{"formula": "Y₃PS₂", "sg": "C2/m, No. 12", "xc": "r2SCAN meta-GGA", "average nearest-neighbor distance around Y (CN = 6) [angstrom]": 2.792}
{"formula": "YBi2Cu3O6", "sg": "C2/m", "xc": "HSE06 hybrid DFT", "average nearest-neighbor distance around Y (CN = 6) [angstrom]": 2.281, "average nearest-neighbor distance around Bi (CN = 6) [angstrom]": 2.388}
{"formula": "Cs₂AcYTe₄", "sg": "Imm2, No. 44", "xc": "r2SCAN meta-GGA", "average nearest-neighbor distance around Y (CN = 6) [angstrom]": 3.158}
{"formula": "Y₅S₆", "sg": "C2/m, No. 12", "xc": "r2SCAN meta-GGA", "average nearest-neighbor distance around Y (CN = 6) [angstrom]": 2.755}
{"formula": "ordered YTa₀.₅Nb₀.₅O₄", "sg": "P2, No. 3", "xc": "DFT (PBEsol)", "average nearest-neighbor distance around Y (CN = 6) [angstrom]": 2.312}
{"formula": "La₂YMn₄Sn₄", "sg": "Immm, No. 71", "xc": "r2SCAN meta-GGA", "remark": "not the ground state", "average nearest-neighbor distance around Y (CN = 6) [angstrom]": 3.224}
{"formula": "LaY₃Lu₂N₆", "sg": "C2, No. 5", "xc": "r2SCAN meta-GGA", "average nearest-neighbor distance around Y (CN = 6) [angstrom]": 2.457, "average nearest-neighbor distance around Lu (CN = 6) [angstrom]": 2.426}